First-principles data

ZnTa2O6 (space group C2), +2.4% biaxial strain in the (001) plane, other dimensions held by HSE06+BSE -> E_b^exc of the direct-exciton ground state 0.912 eV, lowest bright exciton energy 4.909 eV, index of refraction at 589 nm (excitons included) 2.159